With PBE, we obtain for tetragonal ordered InSb0.5As0.5 (P-4m2) an energy of mixing from InAs and InSb in the F-43m structure of 21.04 meV/atom.
With PBE+D3(BJ), we obtain for cubic ordered InSb0.25As0.75 (P-43m) an energy of mixing from InAs and InSb in the F-43m structure of 16.84 meV/atom.